Calculated properties

Crystal & System & Functional & Remark & Adsorbate charge state from Bader charge analysis (net charge, electron gain negative) [e] & Vacuum-level change caused by the adsorbate [eV] \\
\hline
CO adsorbed on the clean β-Ga$_2$O$_3$(010) surface & coverage 0.73 × 10¹⁴ cm⁻², molecular state & r²SCAN+rVV10 & the surface is metastable, as it has a lower form; a bond of the surface opens & 0.09 & 0.07 \\